First-principles data

Compound	Theory	Result
hexagonal Ti₅Si₃(0001) with a hexagonal WN(0001) overlayer	r2SCAN+rVV10	ideal work of separation 5.98 J/m^2; minimum distance across the interface d_min 2.55 Å; contact potential across the interface 0.921 eV
rhombohedral KYS₂(101̄4)/half-Heusler VFeSb(110) heterostructure	r2SCAN+rVV10 with HSE06 band edges	ΔE_v (KYS₂ relative to VFeSb) -1.75 eV; ΔE_c (KYS₂ relative to VFeSb) 0.0565 eV